Computed values

| compound | theory | shortest bond from adsorbate I to surface Mo [Å] |
|---|---|---|
| I adatom on Si-terminated Mo5Si3(110) | rev-vdW-DF2 | 2.81 |